{"formula": "GeSiO4", "sg": "Cmmm", "case": "-2% uniaxial deformation along [100]", "xc": "DFT (PBEsol)", "remark": "without LO-TO splitting", "highest Γ-point phonon frequency [cm⁻¹]": 896}
{"formula": "orthorhombic perovskite scandium aluminate", "case": "(001) plane strained biaxially by +1.2%", "xc": "DFT (PBE)", "remark": "without LO-TO splitting", "highest Γ-point phonon frequency [cm⁻¹]": 673}
{"formula": "hafnium monosilicide", "sg": "Cmmm", "case": "in the unit cell of TiSi", "xc": "DFT-LDA", "remark": "without LO-TO splitting", "highest Γ-point phonon frequency [cm⁻¹]": 419}
{"formula": "L10 NiZn", "sg": "P4/mmm", "case": "-0.8% biaxial strain in the (001) plane", "xc": "PET-OMAD-S (machine-learned potential)", "remark": "without LO-TO splitting", "highest Γ-point phonon frequency [cm⁻¹]": 267}
{"formula": "SnInCu6", "sg": "Pmm2", "xc": "PET-OMat-S (machine-learned potential)", "remark": "without LO-TO splitting", "highest Γ-point phonon frequency [cm⁻¹]": 227}
{"formula": "SnSi2CGe2", "sg": "P3m1", "xc": "DFT (PBEsol)", "remark": "without LO-TO splitting", "highest Γ-point phonon frequency [cm⁻¹]": 719}
{"formula": "cubic antiperovskite Ca3NP", "xc": "DFT (r2SCAN)", "remark": "without LO-TO splitting", "highest Γ-point phonon frequency [cm⁻¹]": 395}
{"formula": "half-Heusler LiInSn", "sg": "F-43m", "xc": "DFT (PBE)", "remark": "without LO-TO splitting", "highest Γ-point phonon frequency [cm⁻¹]": 208}
{"formula": "MgNaAs", "sg": "P4/nmm", "case": "(001) plane strained biaxially by +2.4%", "xc": "PBE+D3(BJ)", "remark": "without LO-TO splitting", "highest Γ-point phonon frequency [cm⁻¹]": 324}
{"formula": "Ru2NbTa", "sg": "P4/mmm", "case": "(001)-plane biaxial strain: -3.6%, cell clamped out of plane", "xc": "DFT (PBE)", "remark": "without LO-TO splitting", "highest Γ-point phonon frequency [cm⁻¹]": 223}
{"formula": "PdSr2O3", "sg": "Immm", "case": "(100) plane strained biaxially by -1.5%", "xc": "DFT (r2SCAN)", "remark": "without LO-TO splitting", "highest Γ-point phonon frequency [cm⁻¹]": 692}
{"formula": "BiSbSeTe2", "case": "sheet, +1.6% in-plane uniaxial strain perpendicular to the shortest lattice vector", "xc": "DFT (PBE)", "remark": "without LO-TO splitting", "highest Γ-point phonon frequency [cm⁻¹]": 171}